First-principles data

elemental silicon (Si) (Fd$\bar{3}$m, cubic), ordered alloy with B on 1 of 32 Si sites, electrically neutral I$\bar{4}$3m cell of Si$_{31}$B, tensile test along [111], fully relaxed apart from the imposed strain
functional: r²SCAN
separation of the silicon–boron neighbours most extended by the load at 0% applied tensile strain: 2.069 Å
separation of the silicon–boron neighbours most extended by the load at 1% applied tensile strain: 2.082 Å
separation of the silicon–boron neighbours most extended by the load at 2.5% applied tensile strain: 2.099 Å
separation of the silicon–boron neighbours most extended by the load at 5% applied tensile strain: 2.135 Å
separation of the silicon–boron neighbours most extended by the load at 7.5% applied tensile strain: 2.184 Å
separation of the silicon–boron neighbours most extended by the load at 10% applied tensile strain: 2.242 Å